Simulation summary

Sr2PtZn(100) [#11], slab thickness = 5.8 Å
functional: HSE
calculated VBM–CBM gap: 0.00 eV